SevenNet-0 (machine-learned potential) gives MnGa2S4 (manganese gallium sulfide) (No. 82) (+3% biaxial strain in the (001) plane) a lowest optical phonon at the zone centre (negative if imaginary) of 93.08 cm⁻¹.
DFT (LDA) predicts that NiAs-type titanium(II) selenide (-1% biaxial strain in the (11-20) plane) has a lowest optical phonon at the zone centre (negative if imaginary) of 182.7 cm⁻¹.